DFT results

silanol-terminated SiO₂ (α-cristobalite, (101) face) with 4.9 single ≡Si–OH sites per nm², Y atom (bonded to 15 C, and to O of the surface) of intact adsorbed Y(MeCp)3, areal coverage of 0.61 per square nanometer
functional: HSE06 ΔSCF on r2SCAN+rVV10 geometries
remark: not checked against measurements; less sure for a transition metal in a compound
core-level Y 3d5/2 binding-energy shift (relative to Y bonded to 15 C in gaseous Y(MeCp)3): -0.30 eV

fluorinated bixbyite Y2O3(111), with 3.1 bridging F per nm², surface Y atom (bonded to 3 O and 3 F; 1.3 Å below the surface's top heavy atom)
functional: PBEsol ΔSCF on r2SCAN+rVV10 geometries
remark: its lab check passed, but had no case like this; less sure for a transition metal in a compound
yttrium 3d5/2 core-electron binding energy shift (ΔCEBE) from the same level in the substrate: 1.03 eV